When C29H20CoN2O3P [C2, no. 5] is calculated with r2SCAN+rVV10, the occupation n_2p per C atom is 2.8, the band center ε_2p − E_VBM of occupied C states is -4.40 eV, the occupation n_3p per P atom is 2.2, the band center ε_3p − E_VBM of occupied P states is -5.45 eV, the occupation n_2p per O atom is 4.4 and the band center ε_2p − E_VBM of occupied O states is -6.10 eV.

When LiPd2AgH2 [Cmmm, no. 65] is calculated with r2SCAN, the occupation n_4d per Pd atom is 9.5, the DOS-weighted average of E − EF over occupied Pd 4d states is -3.13 eV, the occupation n_4d per Ag atom is 9.9, the DOS-weighted average of E − EF over occupied Ag 4d states is -4.78 eV, the occupation n_1s per H atom is 1.1 and the DOS-weighted average of E − EF over occupied H 1s states is -7.05 eV.

We ran r2SCAN+rVV10 on AuAsTe [P-1, no. 2] and found that its occupation n_5s per Te atom is 1.9, its DOS-weighted average of E − EF over occupied Te 5s states is -11.75 eV, its occupation n_5p per Te atom is 4.2 and its DOS-weighted average of E − EF over occupied Te 5p states is -3.49 eV.

When NaTbF4 [I41/amd, no. 141] is calculated with r2SCAN, the occupation n_5d per Tb atom is 1.0, the band center ε_5d − E_VBM of occupied Tb states is -2.30 eV, the occupation n_2p per F atom is 5.6 and the band center ε_2p − E_VBM of occupied F states is -1.39 eV.

When cobalt ultraphosphate (CoP4O11) [P21/c, no. 14] is calculated with r2SCAN+U, the occupation n_3d per Co atom is 7.1, the band center ε_3d − E_VBM of occupied Co states is -2.16 eV, the occupation n_3p per P atom is 1.1, the band center ε_3p − E_VBM of occupied P states is -7.14 eV, the occupation n_2p per O atom is 4.9 and the band center ε_2p − E_VBM of occupied O states is -4.48 eV.

We ran r2SCAN on Ca3Ni2Ge8 [Cmmm, no. 65] and found that its occupation n_3d per Ni atom is 8.9, its DOS-weighted average of E − EF over occupied Ni 3d states is -2.31 eV, its occupation n_4s per Ge atom is 1.5, its DOS-weighted average of E − EF over occupied Ge 4s states is -8.62 eV, its occupation n_4p per Ge atom is 3.0 and its DOS-weighted average of E − EF over occupied Ge 4p states is -3.60 eV.

When Sr3Zn2In3 [Cmcm] is calculated with r2SCAN, the occupation n_3d per Zn atom is 10, the DOS-weighted average of E − EF over occupied Zn 3d states is -7.16 eV, the occupation n_5s per In atom is 1.6, the DOS-weighted average of E − EF over occupied In 5s states is -5.25 eV, the occupation n_5p per In atom is 3.1 and the DOS-weighted average of E − EF over occupied In 5p states is -1.48 eV.

We ran r2SCAN+U on pyrochlore Gd2Mn2O7 and found that its occupation n_2p per O atom is 4.9 and its band center ε_2p − E_VBM of occupied O states is -2.43 eV.

We ran r2SCAN+rVV10 on Ba3TaP3O [Pnma, no. 62] and found that its occupation n_2p per O atom is 4.9 and its band center ε_2p − E_VBM of occupied O states is -4.51 eV.

When Fe11InO16 [Cmcm, no. 63] is calculated with r2SCAN+U, the occupation n_3d per Fe atom is 5.9, the band center ε_3d − E_VBM of occupied Fe states is -5.67 eV, the occupation n_5s per In atom is 0.6, the band center ε_5s − E_VBM of occupied In states is -6.89 eV, the occupation n_5p per In atom is 0.8 and the band center ε_5p − E_VBM of occupied In states is -5.39 eV.

When Li2B2S5 [Cmcm, no. 63] is calculated with r2SCAN, the occupation n_2p per B atom is 2.3, the occupation n_3p per S atom is 4.5 and the band center ε_3p − E_VBM of occupied S states is -2.99 eV.

We ran r2SCAN on La6Au5Ga [Immm, no. 71] and found that its occupation n_5d per La atom is 2.2, its DOS-weighted average of E − EF over occupied La 5d states is -2.38 eV, its occupation n_4f per La atom is 0.2, its DOS-weighted average of E − EF over occupied La 4f states is -1.90 eV, its occupation n_5d per Au atom is 9.6 and its DOS-weighted average of E − EF over occupied Au 5d states is -4.88 eV.

We ran r2SCAN on Y6CSe5 [C2/m, no. 12] and found that its occupation n_4d per Y atom is 2.1, its occupation n_2p per C atom is 3.4, its DOS-weighted average of E − EF over occupied C 2p states is -2.73 eV, its occupation n_4p per Se atom is 4.6 and its DOS-weighted average of E − EF over occupied Se 4p states is -4.91 eV.

When AgNiPdO4 [Imma] is calculated with r2SCAN+U, the occupation n_2p per O atom is 4.9 and the DOS-weighted average of E − EF over occupied O 2p states is -4.03 eV.

We ran r2SCAN on Zn2TiO4 [C2] and found that its occupation n_3d per Zn atom is 9.9, its band center ε_3d − E_VBM of occupied Zn states is -4.48 eV, its occupation n_3d per Ti atom is 1.9, its band center ε_3d − E_VBM of occupied Ti states is -3.65 eV, its occupation n_2p per O atom is 5.1 and its band center ε_2p − E_VBM of occupied O states is -2.90 eV.

When LaIr3P [I4mm, no. 107] is calculated with r2SCAN, the occupation n_3p per P atom is 3.3 and the DOS-weighted average of E − EF over occupied P 3p states is -5.51 eV.

When La2Rh2Cd [P4/mbm] is calculated with r2SCAN, the occupation n_5d per La atom is 2.2, the DOS-weighted average of E − EF over occupied La 5d states is -2.26 eV, the occupation n_4f per La atom is 0.2, the DOS-weighted average of E − EF over occupied La 4f states is -1.70 eV, the occupation n_4d per Rh atom is 8.5 and the DOS-weighted average of E − EF over occupied Rh 4d states is -2.09 eV.

We ran r2SCAN+rVV10 on AgTeSe [R3m, no. 160] and found that its occupation n_4p per Se atom is 4.5 and its DOS-weighted average of E − EF over occupied Se 4p states is -3.44 eV.

When barium hydroxide bromide (Ba(OH)Br) [P63mc, no. 186] is calculated with r2SCAN, the occupation n_5p per Ba atom is 5.9, the band center ε_5p − E_VBM of occupied Ba states is -10.12 eV, the occupation n_2p per O atom is 5.3, the band center ε_2p − E_VBM of occupied O states is -1.37 eV, the occupation n_1s per H atom is 0.3 and the band center ε_1s − E_VBM of occupied H states is -4.00 eV.

We ran r2SCAN on Ra2AgIO6 [Fm-3m, no. 225] and found that its occupation n_4d per Ag atom is 9.9, its band center ε_4d − E_VBM of occupied Ag states is -1.81 eV, its occupation n_5p per I atom is 1.4, its band center ε_5p − E_VBM of occupied I states is -6.53 eV, its occupation n_2p per O atom is 5.1 and its band center ε_2p − E_VBM of occupied O states is -2.65 eV.

We ran r2SCAN+rVV10 on C12H26Br2CaN6O8 [P-1, no. 2] and found that its occupation n_1s per H atom is 0.5, its band center ε_1s − E_VBM of occupied H states is -6.84 eV, its occupation n_4p per Br atom is 5.7 and its band center ε_4p − E_VBM of occupied Br states is -0.98 eV.

We ran r2SCAN+rVV10 on C11H8N2OPbS [P-1, no. 2] and found that its occupation n_6p per Pb atom is 1.1, its band center ε_6p − E_VBM of occupied Pb states is -3.75 eV, its occupation n_2p per C atom is 2.7, its band center ε_2p − E_VBM of occupied C states is -5.25 eV, its occupation n_2p per O atom is 4.7 and its band center ε_2p − E_VBM of occupied O states is -4.20 eV.

When Ba2Au6SnSb [C2/m] is calculated with r2SCAN, the occupation n_5p per Sn atom is 3.2, the DOS-weighted average of E − EF over occupied Sn 5p states is -3.20 eV, the occupation n_5s per Sb atom is 1.8, the DOS-weighted average of E − EF over occupied Sb 5s states is -9.60 eV, the occupation n_5p per Sb atom is 3.9 and the DOS-weighted average of E − EF over occupied Sb 5p states is -3.41 eV.

When LaGaOS2 [Pca21, no. 29] is calculated with r2SCAN, the occupation n_5d per La atom is 1.3, the band center ε_5d − E_VBM of occupied La states is -2.30 eV, the occupation n_4f per La atom is 0.2, the band center ε_4f − E_VBM of occupied La states is -1.44 eV, the occupation n_4s per Ga atom is 1.0 and the band center ε_4s − E_VBM of occupied Ga states is -7.66 eV.

When LaIr4Sn6 [I-42m, no. 121] is calculated with r2SCAN, the occupation n_5s per Sn atom is 1.4, the DOS-weighted average of E − EF over occupied Sn 5s states is -8.39 eV, the occupation n_5p per Sn atom is 2.6 and the DOS-weighted average of E − EF over occupied Sn 5p states is -4.03 eV.

We ran r2SCAN on Lu2CH2 [P-3m1, no. 164] and found that its occupation n_5d per Lu atom is 1.9, its occupation n_4f per Lu atom is 14, its DOS-weighted average of E − EF over occupied Lu 4f states is -3.90 eV, its occupation n_2p per C atom is 3.4, its DOS-weighted average of E − EF over occupied C 2p states is -1.43 eV and its occupation n_1s per H atom is 1.2.

When Zr5Nb [Cmmm, no. 65] is calculated with r2SCAN, the occupation n_4d per Zr atom is 3.1, the DOS-weighted average of E − EF over occupied Zr 4d states is -1.30 eV, the occupation n_4d per Nb atom is 4.5 and the DOS-weighted average of E − EF over occupied Nb 4d states is -1.19 eV.

We ran r2SCAN+rVV10 on C5H7NO [P21/c] and found that its occupation n_2p per C atom is 2.6, its band center ε_2p − E_VBM of occupied C states is -5.01 eV, its occupation n_1s per H atom is 0.6, its band center ε_1s − E_VBM of occupied H states is -5.90 eV, its occupation n_2p per O atom is 4.7 and its band center ε_2p − E_VBM of occupied O states is -3.33 eV.

When MnPdAs [P-62m] is calculated with r2SCAN, the occupation n_4p per As atom is 4.0 and the DOS-weighted average of E − EF over occupied As 4p states is -4.49 eV.

We ran r2SCAN+rVV10 on C10H5N3O2 [Pna21, no. 33] and found that its occupation n_2p per N atom is 2.9 and its band center ε_2p − E_VBM of occupied N states is -3.55 eV.

When RbLiCrO4 [P63, no. 173] is calculated with r2SCAN, the occupation n_4p per Rb atom is 6.0, the band center ε_4p − E_VBM of occupied Rb states is -8.23 eV, the occupation n_3d per Cr atom is 3.9, the band center ε_3d − E_VBM of occupied Cr states is -3.39 eV, the occupation n_2p per O atom is 4.8 and the band center ε_2p − E_VBM of occupied O states is -1.77 eV.

When Ca2CrTiO6 [P21/c, no. 14] is calculated with r2SCAN+U, the occupation n_3d per Cr atom is 3.9, the band center ε_3d − E_VBM of occupied Cr states is -3.34 eV, the occupation n_3d per Ti atom is 2.0, the band center ε_3d − E_VBM of occupied Ti states is -3.81 eV, the occupation n_2p per O atom is 5.1 and the band center ε_2p − E_VBM of occupied O states is -2.88 eV.